bilayer of α-In2Se3-type In2S3 (fourfold side down) on α-In2Se3-type In2S3 (fourfold side up) in AcBbA AbBcA stacking, with +4% biaxial strain applied, stacking notation starts at the bottom, capitals mark anions by LDA (remark: not checked against measurements) => relative stacking energy ΔE (reference: AcBbA BcCaB) 106.86 meV per unit cell, interlayer distance between facing atomic planes 3.720 Å
bilayer of α-In2Se3-type In2Te3 (fourfold side down) on α-In2Se3-type In2Te3 (fourfold side up) in AcBbA AbBcA stacking, stacking sequence read from the bottom up, capital letters denote anions by r²SCAN+rVV10 (remark: not checked against measurements; a layer's own planes slip at some shifts, so it may keep its form only by symmetry) => relative stacking energy ΔE (reference: AcBbA BcCaB) 103.32 meV per unit cell, interlayer distance between facing atomic planes 4.261 Å